Crystal, System, Functional, Greatest force pulling the F back [eV/Å], Rise of the F at the greatest force [Å], Angle of its flight from the normal (as the F comes clear) [degrees], Kinetic energy of its lateral motion (as the F comes clear) [eV], Kinetic energy of the slab (as the F comes clear) [eV], Largest displacement in the slab (as the F comes clear) [Å]
"initially bare W(110), then modified (added F: 10.6 per nm²)", "recoil ejection of F from the surface, kick along the outward normal to the F atom, which has 2 F-W bonds to the surface and is outermost, 0.85 nm² cell at 0 K, one trajectory after a recoil of 5.636 eV", r2SCAN molecular dynamics, 3.41, 0.62, 0, 0.00, 0.20, 0.16
H-capped Si(111) (one H per first-layer Si) functionalized with 2.6 F per nm² by displacement of H, "recoil ejection of F from the surface, single trajectory, topmost F bonded to 1 surface Si atom and given 6.659 eV of kinetic energy along the outward normal, 1.15 nm² supercell, T = 0 K", r2SCAN molecular dynamics, 4.00, 0.36, 0, 0.00, 0.22, 0.45